Computed values

formula  symmetry  method  volume-normalised absorption cross-section of a small spherical particle in water over 400–700 nm [μm²/μm³]  volume-normalised absorption cross-section of a small spherical particle in water over 700–1350 nm [μm²/μm³]
ScMg5Rh6  Cmmm  r²SCAN  23  6.8
BaPd4Ag8  I4/mmm  r²SCAN  26  5.7
Sn2SbSe  P4/mmm  r2SCAN+rVV10  9.5  2.6
ScNi5Ge2  Immm  r²SCAN  20  4.0
Mg3AgAu12  P4/mmm  r²SCAN  27  1.3
SrCaSn6  P-6m2  r²SCAN  12  2.7
Y2MnPdC  P4/mmm  r²SCAN  21  6.8
Hf3C2  Fddd  r²SCAN  17  6.7
Ni2NbAl  P6_3/mmc  r²SCAN  8.7  3.0
Hf5Rh2In4  Pbam  r²SCAN  13  4.3
Pa3N4Se  P4/mmm  r²SCAN  3.4  1.3
CsMn2P2  I4/mmm  r²SCAN  14  3.3
Ca2RhGa2  C2/m  r²SCAN  25  6.1
CuZr4S8  F-43m  r²SCAN  13  2.1
Y3PdO  Cmcm  r²SCAN  29  6.5
LaNiSi  P2_1/c  r²SCAN  17  5.9